Calculated properties

Within r²SCAN, CaPdP₂O₇ (Imma) is found to have a field gradient Vzz (Ca) of -4.06 ×10²¹ V/m², a field gradient's asymmetry (Ca) of 0.23, a quadrupole coupling size (Ca) of 4.01 MHz, a highest NQR line (Ca) of 0.855 MHz, a field gradient Vzz (P) of 4.94 ×10²¹ V/m² and a field gradient's asymmetry (P) of 0.69.
strontium pernitride (SrN₂) (C2/c) was studied in r²SCAN, where its elastic constant (C11) equals 113 GPa, its elastic constant (C12) equals 40.8 GPa, its elastic constant (C13) equals 42.7 GPa, its elastic constant (C22) equals 116 GPa, its elastic constant (C23) equals 51.1 GPa and its elastic constant (C33) equals 106 GPa.
Within r²SCAN, the La-Mg-In compound La₂MgIn₅ (I4/mmm) is found to have a mean Bader charge (La) of 1.15 e, a mean Bader charge (Mg) of 1.07 e and a mean Bader charge (In) of -0.67 e.
Within r2SCAN+rVV10, BiAuS₂ (bismuth gold sulfide) (Pm) is found to have a mean electron mass of 0.31 m_e.
Co3Ru (P63/mmc) was studied in r²SCAN, where its site moments (Co) equals 1.94 μB and its site moments (Ru) equals 1.07 μB.
Within r2SCAN+rVV10, HgC₄N₂H₄Cl₂ (C2/m) is found to have a mean Bader basin volume (Hg) of 19.2 Å³, a mean Bader basin volume (C) of 9.6 Å³, a mean Bader basin volume (N) of 13.5 Å³, a mean Bader basin volume (H) of 5.6 Å³ and a mean Bader basin volume (Cl) of 30.1 Å³.
Within r2SCAN+rVV10, Sr₂HfCl₈ (strontium hafnium chloride) (C2/m) is found to have a field gradient Vzz (Sr) of -3.84 ×10²¹ V/m², a field gradient's asymmetry (Sr) of 0.61, a quadrupole coupling size (Sr) of 28.3 MHz, a highest NQR line (Sr) of 4.57 MHz, a field gradient Vzz (Hf) of -15.0 ×10²¹ V/m² and a field gradient's asymmetry (Hf) of 0.18.
Within r²SCAN, the Ti-Ni-Cu compound TiNiCu (Pnma) is found to have a mean interband ε2 from 800 to 2500 nm of 18.